CaMgGeO4 in Pnma, orthorhombic / HSE06 / theoretical band gap 5.58 eV
AgNi(CN)4 in Cmcm, orthorhombic / HSE06 / theoretical band gap 2.39 eV